Relaxed structures from a DFT study of OH on S's site in free-standing monolayer MoSSe (Janus 2H)

They can include metastable forms and reference structures, such as a clean host or a free molecule. Learned potentials proposed many of the starting structures, and made any amorphous part.

A slab (HMo36OS35Se36, charge -1), relaxed in HSE06:
109
Lattice="19.289 0 0 -9.6445 16.7047 0 0 0 19" pbc="T T F"
Se 3.257 1.84 7.631
Se -0.018 1.865 7.634
Se 16.036 1.871 7.647
Se -1.641 4.668 7.646
Se -8.002 15.747 7.631
Se 6.445 1.851 7.673
Se 9.644 1.856 7.677
Se 12.845 1.862 7.675
Se 1.584 4.617 7.669
Se 4.815 4.633 7.679
Se 8.03 4.641 7.682
Se 11.24 4.646 7.683
Se 14.443 4.654 7.676
Se -3.227 7.435 7.675
Se -0.004 7.429 7.664
Se 3.209 7.408 7.678
Se 6.424 7.422 7.684
Se 9.636 7.429 7.686
Se 12.848 7.432 7.683
Se -4.822 10.209 7.677
Se -1.605 10.21 7.67
Se 1.612 10.205 7.674
Se 4.825 10.207 7.681
Se 8.036 10.214 7.684
Se 11.248 10.213 7.682
Se -6.418 12.982 7.673
Se -3.201 12.984 7.668
Se 0.009 12.988 7.67
Se 3.22 12.99 7.674
Se 6.441 13.005 7.678
Se 9.647 13.001 7.679
Se -4.793 15.76 7.662
Se -1.593 15.769 7.668
Se 1.608 15.774 7.67
Se 4.816 15.778 7.664
Se 8.046 15.807 7.668
Mo 16.04 0.037 9.343
Mo 1.685 2.712 9.313
Mo 17.589 2.841 9.315
Mo -0.052 5.58 9.343
Mo -4.804 13.91 9.35
Mo -9.545 16.672 9.313
Mo -6.403 16.689 9.336
Mo -3.196 16.694 9.35
Mo 4.83 2.762 9.353
Mo 8.04 2.781 9.36
Mo 11.242 2.785 9.36
Mo 14.449 2.79 9.356
Mo 3.201 5.55 9.354
Mo 6.421 5.563 9.363
Mo 9.634 5.571 9.366
Mo 12.844 5.577 9.363
Mo 16.06 5.582 9.356
Mo 1.603 8.348 9.353
Mo 4.815 8.347 9.361
Mo -4.828 8.36 9.361
Mo -1.607 8.361 9.351
Mo 8.03 8.356 9.366
Mo 11.244 8.359 9.366
Mo -6.426 11.136 9.36
Mo -3.208 11.136 9.355
Mo 0.004 11.135 9.353
Mo 3.216 11.136 9.357
Mo 6.43 11.144 9.361
Mo 9.645 11.146 9.363
Mo -8.014 13.925 9.353
Mo -1.597 13.915 9.351
Mo 1.611 13.918 9.353
Mo 4.823 13.926 9.353
Mo 8.046 13.94 9.354
Mo 0.004 16.699 9.355
Mo 3.209 16.7 9.351
O -0.044 1.879 10.408
S 1.57 4.581 10.827
S 8.07 15.836 10.828
S 3.233 1.816 10.878
S 6.438 1.843 10.87
S 9.643 1.849 10.874
S 12.849 1.852 10.869
S 16.06 1.866 10.867
S -1.624 4.65 10.869
S 4.807 4.623 10.866
S 8.028 4.636 10.878
S 11.242 4.641 10.878
S 14.454 4.648 10.868
S -3.217 7.436 10.869
S -0.008 7.424 10.866
S 3.201 7.407 10.868
S 6.42 7.421 10.878
S 9.636 7.429 10.881
S 12.853 7.432 10.878
S -4.817 10.213 10.874
S -1.603 10.21 10.871
S 1.608 10.205 10.869
S 4.82 10.209 10.873
S 8.035 10.218 10.878
S 11.251 10.218 10.878
S -6.414 12.992 10.87
S -3.202 12.988 10.87
S 0.007 12.989 10.869
S 3.219 12.994 10.869
S 6.438 13.012 10.868
S 9.652 13.013 10.866
S -7.994 15.78 10.878
S -4.802 15.765 10.86
S -1.597 15.768 10.87
S 1.609 15.772 10.87
S 4.82 15.784 10.865
H -0.046 1.88 11.369

A slab (HMo36OS35Se36, charge -2, net moment 1 μB), relaxed in r2SCAN+rVV10:
109
Lattice="19.4219 0 0 -9.7109 16.8198 0 0 0 19" pbc="T T F"
Se 0.006 1.87 7.368
Se 3.221 1.893 7.627
Se 16.212 1.903 7.636
Se -1.633 4.643 7.63
Se 1.632 4.638 7.63
Se 0.004 7.465 7.64
Se -8.12 15.885 7.627
Se -4.859 15.89 7.639
Se 4.871 15.892 7.643
Se 8.137 15.892 7.636
Se 6.47 1.872 7.655
Se 9.714 1.87 7.667
Se 12.956 1.872 7.652
Se 4.864 4.675 7.659
Se 8.096 4.673 7.674
Se 11.33 4.672 7.671
Se 14.559 4.678 7.655
Se -3.235 7.469 7.653
Se 3.24 7.467 7.655
Se 6.477 7.477 7.674
Se 9.714 7.475 7.677
Se 12.948 7.475 7.672
Se -4.854 10.277 7.668
Se -1.615 10.275 7.661
Se 1.623 10.276 7.66
Se 4.859 10.278 7.666
Se 8.094 10.277 7.672
Se 11.331 10.277 7.673
Se -6.477 13.084 7.654
Se -3.236 13.083 7.661
Se 0.005 13.082 7.659
Se 3.245 13.084 7.66
Se 6.483 13.085 7.653
Se 9.714 13.072 7.657
Se -1.616 15.887 7.66
Se 1.626 15.888 7.661
Mo 3.219 0.01 9.306
Mo 6.465 0.005 9.34
Mo 12.966 0.007 9.342
Mo 16.214 0.017 9.307
Mo 0.019 0.198 9.253
Mo -1.437 2.712 9.254
Mo 1.457 2.702 9.252
Mo 4.858 2.815 9.34
Mo 14.558 2.823 9.341
Mo -0.001 5.581 9.306
Mo 3.25 5.601 9.341
Mo 16.165 5.605 9.339
Mo -1.614 8.395 9.342
Mo 1.62 8.396 9.341
Mo -3.232 11.213 9.349
Mo 0.004 11.214 9.347
Mo -4.863 14.025 9.341
Mo -1.613 14.016 9.347
Mo 1.624 14.017 9.346
Mo 4.872 14.025 9.342
Mo 8.106 14.001 9.342
Mo 11.321 14.003 9.339
Mo 9.717 0 9.35
Mo 8.088 2.794 9.355
Mo 11.34 2.795 9.353
Mo 6.474 5.606 9.358
Mo 9.715 5.606 9.363
Mo 12.95 5.605 9.36
Mo -4.841 8.405 9.354
Mo 4.846 8.409 9.355
Mo 8.095 8.411 9.364
Mo 11.333 8.41 9.362
Mo -6.469 11.225 9.355
Mo 3.242 11.214 9.351
Mo 6.472 11.224 9.353
Mo 9.712 11.214 9.36
O 0.007 1.87 10.652
S 3.154 1.879 10.813
S 16.278 1.889 10.808
S -1.588 4.593 10.811
S 1.587 4.587 10.81
S 0.003 7.436 10.848
S -8.141 15.948 10.813
S -4.884 15.904 10.848
S 4.897 15.907 10.849
S 8.158 15.957 10.808
S 6.456 1.863 10.869
S 9.715 1.863 10.874
S 12.969 1.866 10.873
S 4.849 4.667 10.871
S 8.091 4.665 10.878
S 11.334 4.662 10.879
S 14.574 4.67 10.875
S -3.221 7.46 10.871
S 3.225 7.46 10.87
S 6.467 7.476 10.878
S 9.715 7.476 10.883
S 12.958 7.477 10.878
S -4.847 10.281 10.873
S -1.612 10.269 10.864
S 1.618 10.268 10.864
S 4.854 10.282 10.875
S 8.088 10.286 10.879
S 11.336 10.284 10.878
S -6.477 13.101 10.87
S -3.24 13.089 10.863
S 0.006 13.082 10.867
S 3.248 13.091 10.865
S 6.483 13.1 10.872
S 9.715 13.089 10.874
S -1.625 15.888 10.864
S 1.634 15.887 10.865
H 0.007 1.869 11.632

A slab (HMo36OS35Se36, charge -2, net moment 3 μB), relaxed in r2SCAN+rVV10:
109
Lattice="19.4219 0 0 -9.7109 16.8198 0 0 0 19" pbc="T T F"
Se 0.024 1.882 7.602
Se 3.266 1.878 7.635
Se 16.147 1.858 7.618
Se 1.642 4.691 7.635
Se 8.065 15.856 7.618
Se 6.483 1.875 7.679
Se 9.71 1.869 7.685
Se 12.939 1.867 7.677
Se -1.609 4.649 7.66
Se 4.873 4.681 7.678
Se 8.1 4.676 7.688
Se 11.333 4.673 7.691
Se 14.571 4.669 7.679
Se -3.233 7.465 7.678
Se 0.003 7.476 7.667
Se 3.248 7.478 7.678
Se 6.482 7.478 7.688
Se 9.717 7.478 7.693
Se 12.951 7.473 7.692
Se -4.857 10.277 7.687
Se -1.622 10.275 7.678
Se 1.617 10.278 7.678
Se 4.856 10.276 7.685
Se 8.097 10.28 7.691
Se 11.33 10.281 7.692
Se -6.48 13.089 7.678
Se -3.241 13.079 7.679
Se -0.005 13.078 7.677
Se 3.227 13.073 7.675
Se 6.469 13.074 7.677
Se 9.712 13.085 7.679
Se -8.107 15.904 7.66
Se -4.852 15.885 7.667
Se -1.619 15.883 7.678
Se 1.606 15.879 7.675
Se 4.833 15.871 7.662
Mo 3.254 0.033 9.343
Mo 17.75 2.722 9.298
Mo 1.695 2.846 9.31
Mo 0.038 5.604 9.343
Mo 6.469 16.816 9.33
Mo 9.616 16.813 9.298
Mo 6.472 -0.001 9.363
Mo 4.857 2.8 9.363
Mo 8.096 2.806 9.373
Mo 11.331 2.796 9.374
Mo 14.575 2.786 9.357
Mo -3.229 5.594 9.359
Mo 3.237 5.608 9.363
Mo 6.485 5.612 9.376
Mo 9.714 5.609 9.38
Mo 12.958 5.601 9.375
Mo -4.847 8.402 9.373
Mo -1.614 8.403 9.362
Mo 1.618 8.407 9.363
Mo 4.861 8.41 9.373
Mo 8.097 8.409 9.38
Mo 11.335 8.412 9.381
Mo -6.475 11.222 9.373
Mo -3.235 11.213 9.37
Mo -0.005 11.212 9.366
Mo 3.233 11.211 9.368
Mo 6.47 11.216 9.374
Mo 9.712 11.223 9.375
Mo -8.098 14.028 9.359
Mo -4.858 14.022 9.362
Mo -1.621 14.011 9.366
Mo 1.612 14.012 9.365
Mo 4.844 14.008 9.359
Mo 8.083 14.031 9.357
Mo -0.003 16.816 9.368
Mo 3.225 16.812 9.359
O 0.066 1.905 10.433
S -1.587 4.596 10.828
S -8.141 15.949 10.829
S 16.193 1.834 10.882
S 3.225 1.874 10.876
S 6.473 1.867 10.885
S 9.711 1.862 10.891
S 12.955 1.858 10.882
S 1.618 4.658 10.875
S 4.857 4.672 10.882
S 8.096 4.671 10.897
S 11.337 4.667 10.895
S 14.585 4.655 10.88
S -3.222 7.458 10.884
S 0.004 7.46 10.875
S 3.236 7.474 10.885
S 6.476 7.477 10.897
S 9.716 7.477 10.9
S 12.959 7.471 10.895
S -4.853 10.279 10.89
S -1.617 10.271 10.885
S 1.614 10.275 10.886
S 4.851 10.28 10.891
S 8.093 10.286 10.895
S 11.332 10.288 10.895
S -6.48 13.102 10.884
S -3.242 13.085 10.886
S -0.005 13.078 10.886
S 3.231 13.08 10.885
S 6.469 13.092 10.882
S 9.707 13.104 10.88
S -4.866 15.895 10.875
S -1.623 15.881 10.886
S 1.615 15.88 10.885
S 4.855 15.884 10.866
S 8.068 15.908 10.882
H 0.095 1.922 11.398

A slab (HMo36OS35Se36, charge -2, net moment 1 μB), relaxed in r2SCAN+rVV10:
109
Lattice="19.4219 0 0 -9.7109 16.8198 0 0 0 19" pbc="T T F"
Se 0.02 1.857 7.616
Se 1.638 4.698 7.632
Se 8.085 15.858 7.635
Se 3.248 1.87 7.654
Se 6.475 1.874 7.686
Se 9.714 1.872 7.692
Se 12.953 1.872 7.688
Se 16.184 1.871 7.655
Se -1.621 4.677 7.653
Se 4.864 4.676 7.684
Se 8.097 4.674 7.695
Se 11.333 4.673 7.697
Se 14.568 4.673 7.686
Se -3.236 7.473 7.687
Se 0.002 7.487 7.671
Se 3.245 7.482 7.684
Se 6.479 7.476 7.695
Se 9.715 7.473 7.7
Se 12.95 7.473 7.697
Se -4.855 10.276 7.692
Se -1.619 10.282 7.681
Se 1.621 10.284 7.68
Se 4.859 10.278 7.688
Se 8.095 10.275 7.695
Se 11.331 10.274 7.695
Se -6.476 13.078 7.686
Se -3.235 13.079 7.683
Se 0.001 13.083 7.682
Se 3.235 13.08 7.681
Se 6.474 13.074 7.684
Se 9.712 13.072 7.684
Se -8.087 15.871 7.652
Se -4.846 15.881 7.669
Se -1.614 15.887 7.683
Se 1.617 15.886 7.682
Se 4.849 15.88 7.671
Mo -1.62 2.811 9.311
Mo 1.645 2.866 9.309
Mo 0.018 5.601 9.342
Mo -6.471 16.813 9.344
Mo 6.491 16.807 9.342
Mo 9.682 16.763 9.309
Mo 4.845 2.805 9.367
Mo 8.093 2.806 9.378
Mo 11.334 2.804 9.38
Mo 14.584 2.805 9.369
Mo -3.228 5.594 9.369
Mo 3.227 5.606 9.364
Mo 6.476 5.606 9.379
Mo 9.714 5.602 9.386
Mo 12.958 5.602 9.381
Mo -4.853 8.408 9.38
Mo -1.611 8.414 9.366
Mo 1.615 8.415 9.365
Mo 4.859 8.414 9.378
Mo 8.094 8.409 9.384
Mo 11.336 8.41 9.386
Mo -6.474 11.211 9.378
Mo -3.232 11.213 9.373
Mo 0 11.213 9.369
Mo 3.239 11.213 9.37
Mo 6.473 11.209 9.378
Mo 9.714 11.211 9.379
Mo -8.097 14.024 9.367
Mo -4.85 14.023 9.366
Mo -1.618 14.018 9.369
Mo 1.62 14.019 9.369
Mo 4.851 14.019 9.365
Mo 8.09 14.026 9.364
Mo -3.24 16.814 9.366
Mo 0.004 16.817 9.374
Mo 3.24 16.813 9.366
O 0.02 1.856 10.42
S 3.197 1.869 10.854
S 6.465 1.866 10.885
S 9.712 1.866 10.895
S 12.964 1.863 10.887
S 16.233 1.86 10.859
S -1.587 4.641 10.861
S 1.607 4.665 10.881
S 4.844 4.671 10.883
S 8.09 4.668 10.9
S 11.338 4.669 10.901
S 14.583 4.664 10.891
S -3.223 7.468 10.887
S 0.003 7.465 10.874
S 3.232 7.475 10.885
S 6.473 7.474 10.899
S 9.714 7.474 10.903
S 12.956 7.471 10.901
S -4.851 10.281 10.895
S -1.614 10.277 10.889
S 1.619 10.28 10.888
S 4.853 10.282 10.895
S 8.093 10.281 10.899
S 11.333 10.282 10.9
S -6.474 13.091 10.885
S -3.236 13.085 10.888
S 0.001 13.083 10.887
S 3.238 13.083 10.888
S 6.473 13.088 10.885
S 9.708 13.092 10.884
S -8.109 15.915 10.858
S -4.864 15.891 10.878
S -1.62 15.885 10.888
S 1.624 15.884 10.889
S 4.869 15.891 10.875
S 8.098 15.901 10.879
H 0.011 1.857 11.384

A slab (HMo36OS35Se36, charge -2, net moment 1 μB), relaxed in r2SCAN+rVV10:
109
Lattice="19.4219 0 0 -9.7109 16.8198 0 0 0 19" pbc="T T F"
Se 0.001 1.838 7.398
Se 9.712 13.065 7.541
Se -8.061 15.857 7.48
Se 8.062 15.857 7.481
Se 3.188 1.921 7.617
Se 6.463 1.873 7.609
Se 9.711 1.869 7.615
Se 12.96 1.873 7.609
Se 16.236 1.922 7.618
Se -1.622 4.635 7.613
Se 1.623 4.634 7.614
Se 4.857 4.664 7.615
Se 8.093 4.663 7.619
Se 11.33 4.664 7.619
Se 14.565 4.665 7.614
Se -3.231 7.466 7.591
Se 0.001 7.465 7.585
Se 3.232 7.466 7.591
Se 6.473 7.463 7.606
Se 9.711 7.464 7.606
Se 12.95 7.463 7.606
Se -4.848 10.271 7.588
Se -1.616 10.278 7.591
Se 1.617 10.279 7.591
Se 4.85 10.271 7.588
Se 8.088 10.267 7.581
Se 11.335 10.267 7.581
Se -6.459 13.07 7.558
Se -3.231 13.087 7.584
Se 0.001 13.088 7.591
Se 3.232 13.087 7.584
Se 6.46 13.07 7.559
Se -4.854 15.903 7.576
Se -1.619 15.894 7.602
Se 1.62 15.894 7.603
Se 4.855 15.903 7.576
Mo 9.713 16.813 9.073
Mo -8.092 14.014 9.218
Mo 8.093 14.014 9.218
Mo -6.508 16.814 9.239
Mo 6.509 16.815 9.239
Mo 6.465 0.001 9.288
Mo 12.958 0.001 9.288
Mo -1.405 2.738 9.281
Mo 1.406 2.736 9.281
Mo 4.864 2.813 9.309
Mo 8.088 2.79 9.306
Mo 11.335 2.79 9.306
Mo 14.558 2.813 9.309
Mo 0 5.61 9.278
Mo 3.26 5.618 9.294
Mo 6.475 5.601 9.305
Mo 9.711 5.603 9.304
Mo 12.948 5.601 9.305
Mo 16.163 5.618 9.294
Mo -4.843 8.411 9.286
Mo -1.616 8.409 9.28
Mo 1.617 8.409 9.28
Mo 4.844 8.411 9.286
Mo 8.093 8.412 9.286
Mo 11.33 8.412 9.286
Mo -6.472 11.218 9.266
Mo -3.237 11.219 9.275
Mo 0.001 11.219 9.278
Mo 3.238 11.219 9.275
Mo 6.473 11.218 9.266
Mo 9.712 11.213 9.257
Mo -4.861 14.022 9.261
Mo -1.617 14.018 9.282
Mo 1.619 14.018 9.282
Mo 4.863 14.022 9.261
Mo 0.001 16.818 9.297
S -8.157 15.929 10.717
S 8.16 15.93 10.716
S 3.141 1.864 10.766
S 6.462 1.855 10.829
S 9.711 1.858 10.828
S 12.961 1.855 10.829
S 16.283 1.865 10.766
O 0 2.207 10.807
S -1.608 4.655 10.793
S 1.609 4.654 10.793
S 4.851 4.673 10.829
S 8.093 4.664 10.825
S 11.33 4.664 10.825
S 14.572 4.673 10.829
S -3.227 7.483 10.814
S 0.001 7.471 10.803
S 3.228 7.483 10.815
S 6.47 7.485 10.811
S 9.712 7.484 10.813
S 12.953 7.485 10.811
S -4.856 10.289 10.797
S -1.618 10.284 10.798
S 1.619 10.284 10.798
S 4.857 10.29 10.797
S 8.094 10.294 10.791
S 11.329 10.294 10.791
S -6.49 13.102 10.773
S -3.248 13.09 10.794
S 0.001 13.084 10.803
S 3.249 13.09 10.794
S 6.492 13.102 10.773
S 9.712 13.101 10.751
S -4.895 15.892 10.781
S -1.628 15.88 10.811
S 1.629 15.88 10.811
S 4.896 15.893 10.781
H 0.001 2.773 11.602

A slab (HMo36OS35Se36, charge -2, net moment 1 μB), relaxed in r2SCAN+rVV10:
109
Lattice="19.4219 0 0 -9.7109 16.8198 0 0 0 19" pbc="T T F"
Se 0 1.889 7.616
Se 3.267 1.872 7.635
Se 16.153 1.87 7.633
Se 6.483 1.869 7.685
Se 9.711 1.869 7.689
Se 12.939 1.869 7.685
Se -1.625 4.678 7.655
Se 1.628 4.68 7.654
Se 4.865 4.675 7.685
Se 8.095 4.673 7.696
Se 11.327 4.673 7.696
Se 14.559 4.674 7.685
Se -3.241 7.47 7.687
Se 0 7.482 7.67
Se 3.243 7.472 7.687
Se 6.478 7.475 7.696
Se 9.711 7.477 7.702
Se 12.945 7.475 7.696
Se -4.858 10.276 7.693
Se -1.621 10.278 7.685
Se 1.621 10.278 7.685
Se 4.859 10.276 7.693
Se 8.094 10.278 7.698
Se 11.328 10.278 7.698
Se -6.477 13.081 7.689
Se -3.235 13.077 7.683
Se 0 13.078 7.684
Se 3.235 13.076 7.683
Se 6.477 13.081 7.688
Se 9.711 13.079 7.686
Se -8.092 15.879 7.654
Se -4.846 15.879 7.672
Se -1.614 15.881 7.682
Se 1.613 15.881 7.682
Se 4.846 15.878 7.671
Se 8.091 15.879 7.653
Mo 3.24 0.017 9.342
Mo 16.181 0.017 9.342
Mo 1.684 2.799 9.309
Mo 17.736 2.794 9.309
Mo 0.003 5.609 9.345
Mo 9.71 16.813 9.311
Mo 4.849 2.793 9.365
Mo 8.097 2.801 9.379
Mo 11.325 2.801 9.379
Mo 14.572 2.791 9.365
Mo 3.235 5.595 9.368
Mo 6.475 5.606 9.381
Mo 9.711 5.604 9.385
Mo 12.948 5.605 9.381
Mo 16.19 5.593 9.368
Mo -1.611 8.407 9.368
Mo 1.612 8.407 9.368
Mo 4.859 8.407 9.379
Mo 8.09 8.411 9.388
Mo 11.333 8.411 9.388
Mo 14.564 8.406 9.379
Mo -6.475 11.213 9.382
Mo -3.236 11.214 9.375
Mo 0 11.209 9.371
Mo 3.236 11.214 9.375
Mo 6.476 11.213 9.381
Mo 9.711 11.221 9.382
Mo -4.849 14.018 9.367
Mo -1.62 14.013 9.371
Mo 1.62 14.013 9.371
Mo 4.849 14.018 9.367
Mo 8.101 14.027 9.369
Mo 11.321 14.027 9.369
Mo -3.236 16.811 9.366
Mo 0 16.818 9.372
Mo 3.235 16.811 9.366
O 0.001 1.888 10.42
S 3.223 1.861 10.879
S 6.47 1.861 10.886
S 9.711 1.861 10.896
S 12.952 1.861 10.886
S 16.197 1.859 10.881
S -1.599 4.634 10.856
S 1.602 4.637 10.858
S 4.849 4.66 10.885
S 8.091 4.668 10.901
S 11.332 4.668 10.901
S 14.574 4.659 10.884
S -3.229 7.465 10.887
S 0 7.462 10.879
S 3.23 7.467 10.887
S 6.47 7.473 10.902
S 9.711 7.475 10.905
S 12.953 7.472 10.902
S -4.852 10.278 10.896
S -1.616 10.274 10.89
S 1.616 10.274 10.89
S 4.853 10.278 10.896
S 8.094 10.285 10.902
S 11.329 10.285 10.902
S -6.475 13.095 10.887
S -3.238 13.084 10.891
S 0 13.078 10.889
S 3.238 13.083 10.891
S 6.475 13.095 10.887
S 9.711 13.098 10.891
S -8.107 15.927 10.86
S -4.866 15.891 10.875
S -1.619 15.882 10.889
S 1.619 15.882 10.889
S 4.865 15.89 10.875
S 8.106 15.927 10.86
H 0.002 1.881 11.384

A slab (HMo36OS35Se36, charge -2, net moment 1 μB), relaxed in HSE06:
109
Lattice="19.289 0 0 -9.6445 16.7047 0 0 0 19" pbc="T T F"
Se 3.259 1.839 7.632
Se -0.021 1.867 7.632
Se -8.001 15.747 7.635
Se 6.444 1.851 7.687
Se 9.645 1.856 7.691
Se 12.845 1.861 7.688
Se 16.033 1.868 7.65
Se 1.584 4.617 7.68
Se 4.816 4.632 7.692
Se 8.032 4.64 7.698
Se 11.241 4.645 7.697
Se -1.639 4.67 7.65
Se 14.445 4.653 7.69
Se -3.227 7.434 7.687
Se -0.004 7.431 7.675
Se 3.21 7.408 7.692
Se 6.425 7.421 7.701
Se 9.637 7.428 7.704
Se 12.849 7.431 7.697
Se -4.822 10.208 7.691
Se -1.605 10.21 7.685
Se 1.613 10.204 7.69
Se 4.826 10.206 7.698
Se 8.037 10.214 7.701
Se 11.248 10.213 7.698
Se -6.419 12.982 7.687
Se -3.201 12.983 7.682
Se 0.009 12.987 7.686
Se 3.221 12.99 7.69
Se 6.441 13.004 7.693
Se 9.647 13.001 7.692
Se -4.792 15.759 7.671
Se -1.592 15.769 7.682
Se 1.608 15.773 7.686
Se 4.815 15.776 7.675
Se 8.045 15.807 7.681
Mo 1.689 2.704 9.314
Mo 17.584 2.841 9.318
Mo -0.054 5.581 9.35
Mo -9.539 16.675 9.315
Mo -6.405 16.692 9.342
Mo 16.037 0.041 9.35
Mo 4.823 2.759 9.361
Mo 8.041 2.779 9.374
Mo 11.244 2.786 9.373
Mo 14.454 2.785 9.364
Mo 3.202 5.548 9.365
Mo -3.222 5.579 9.364
Mo 6.421 5.56 9.376
Mo 9.636 5.568 9.379
Mo 12.845 5.576 9.376
Mo 1.601 8.345 9.365
Mo 4.816 8.344 9.374
Mo -1.606 8.357 9.364
Mo 8.03 8.356 9.382
Mo 11.248 8.36 9.379
Mo 14.461 8.358 9.372
Mo -6.424 11.135 9.375
Mo -3.21 11.136 9.367
Mo 0.004 11.134 9.366
Mo 3.215 11.137 9.373
Mo 6.433 11.145 9.375
Mo 9.647 11.148 9.375
Mo -8.017 13.93 9.362
Mo -4.804 13.912 9.359
Mo -1.598 13.915 9.365
Mo 1.612 13.918 9.366
Mo 4.825 13.929 9.365
Mo 8.049 13.94 9.367
Mo -3.198 16.692 9.36
Mo 0.003 16.701 9.367
Mo 3.212 16.7 9.365
O -0.046 1.884 10.408
S 1.567 4.574 10.829
S 8.073 15.843 10.831
S 3.228 1.815 10.887
S 6.433 1.842 10.877
S 9.646 1.848 10.885
S 12.853 1.854 10.878
S 16.062 1.865 10.877
S -1.621 4.647 10.876
S 4.806 4.618 10.874
S 8.029 4.636 10.889
S 11.244 4.64 10.889
S 14.459 4.644 10.874
S -3.217 7.432 10.878
S -0.007 7.419 10.875
S 3.201 7.405 10.878
S 6.418 7.418 10.888
S 9.639 7.427 10.891
S 12.856 7.431 10.889
S -4.816 10.21 10.885
S -1.603 10.209 10.88
S 1.606 10.201 10.879
S 4.822 10.207 10.884
S 8.037 10.221 10.888
S 11.251 10.218 10.889
S -6.416 12.997 10.877
S -3.205 12.989 10.879
S 0.007 12.987 10.879
S 3.22 12.997 10.879
S 6.438 13.013 10.879
S 9.655 13.015 10.876
S -7.996 15.786 10.886
S -4.805 15.766 10.868
S -1.598 15.77 10.879
S 1.609 15.773 10.88
S 4.823 15.784 10.876
H -0.046 1.886 11.368

A slab (HMo36OS35Se36, charge +1), relaxed in rev-vdW-DF2:
109
Lattice="19.416 0 0 -9.708 16.8147 0 0 0 19" pbc="T T F"
Se 0 1.868 7.565
Se 3.241 1.883 7.612
Se 6.473 1.874 7.638
Se 9.708 1.872 7.642
Se 12.943 1.874 7.638
Se 16.175 1.883 7.611
Se -1.633 4.667 7.611
Se 1.633 4.667 7.611
Se 4.86 4.674 7.638
Se 8.092 4.674 7.644
Se 11.324 4.674 7.644
Se 14.556 4.674 7.638
Se -3.241 7.471 7.638
Se 0 7.473 7.627
Se 3.241 7.471 7.638
Se 6.476 7.473 7.644
Se 9.708 7.473 7.647
Se 12.94 7.473 7.644
Se -4.858 10.273 7.642
Se -1.62 10.274 7.637
Se 1.62 10.274 7.637
Se 4.857 10.273 7.642
Se 8.092 10.272 7.644
Se 11.324 10.272 7.645
Se -6.477 13.074 7.638
Se -3.239 13.077 7.637
Se 0 13.078 7.638
Se 3.239 13.077 7.637
Se 6.477 13.074 7.638
Se 9.708 13.07 7.638
Se -8.1 15.869 7.612
Se -4.854 15.88 7.627
Se -1.618 15.883 7.637
Se 1.619 15.883 7.637
Se 4.854 15.88 7.627
Se 8.101 15.869 7.612
Mo 0 0.016 9.292
Mo 3.216 0.011 9.317
Mo 6.464 0.005 9.341
Mo 9.708 0.003 9.346
Mo 12.952 0.005 9.341
Mo 16.2 0.011 9.317
Mo -1.604 2.794 9.292
Mo 1.604 2.794 9.292
Mo 4.844 2.804 9.342
Mo 8.088 2.805 9.35
Mo 11.329 2.805 9.35
Mo 14.572 2.804 9.342
Mo 0 5.582 9.317
Mo 3.232 5.595 9.342
Mo 16.183 5.595 9.343
Mo -1.618 8.398 9.341
Mo 1.618 8.398 9.341
Mo 4.855 8.404 9.35
Mo 14.561 8.404 9.35
Mo -3.238 11.208 9.346
Mo 0 11.206 9.344
Mo 3.238 11.208 9.346
Mo 6.476 11.21 9.35
Mo -4.862 14.016 9.341
Mo -1.621 14.014 9.344
Mo 1.621 14.014 9.344
Mo 4.862 14.016 9.341
Mo 8.096 14.02 9.343
Mo 11.32 14.02 9.343
Mo 6.472 5.605 9.352
Mo 9.708 5.605 9.355
Mo 12.944 5.605 9.352
Mo 8.09 8.407 9.355
Mo 11.325 8.407 9.355
Mo 9.708 11.21 9.353
Mo 12.94 11.21 9.35
O 0 1.868 10.455
S 3.195 1.873 10.853
S 6.463 1.869 10.878
S 9.708 1.869 10.882
S 12.954 1.869 10.878
S 16.22 1.872 10.853
S -1.602 4.634 10.853
S 1.601 4.633 10.853
S 4.849 4.668 10.881
S 8.089 4.67 10.888
S 11.327 4.67 10.888
S 14.567 4.668 10.881
S 0 7.448 10.864
S -3.232 7.464 10.878
S 3.232 7.464 10.878
S 6.471 7.472 10.888
S 9.708 7.473 10.89
S 12.945 7.472 10.888
S -4.855 10.275 10.883
S -1.618 10.269 10.876
S 1.618 10.269 10.876
S 4.854 10.275 10.882
S 8.09 10.277 10.888
S 11.326 10.277 10.888
S -6.478 13.085 10.878
S -3.242 13.082 10.876
S 0 13.078 10.876
S 3.242 13.081 10.876
S 6.478 13.085 10.878
S 9.708 13.083 10.881
S -8.114 15.913 10.853
S -4.875 15.893 10.865
S -1.624 15.884 10.876
S 1.624 15.884 10.876
S 4.875 15.893 10.864
S 8.114 15.913 10.853
H 0 1.868 11.435
